- ferroelectric orthorhombic hafnia, H_i–Ti_Hf, charge 0, spin 1/2, about C1 symmetry, nucleus: Hf with 7 O at 2.04 to 2.23 Å, 3.32 Å from the atom with the most spin: HSE06 (remark: the electron may be partly the host's own) net spin within the atom's Voronoi cell 0.002 electrons, integrated d spin density inside the atomic PAW sphere 0.001 electrons